Calculated properties

Na2BaIrO4 (#119); HSE06; formation enthalpy: -1.60 eV/atom
Pd5GeP (#123); PBEsol; formation enthalpy: -0.50 eV/atom
HgZnSeTe (#31); PET-OMAD-S (machine-learned potential); formation enthalpy: -0.34 eV/atom
NpPt2Ge2 (#139); optB86b-vdW (remark: not the ground state; doubtful: it includes the strain energy of another functional's geometry); formation enthalpy: -0.38 eV/atom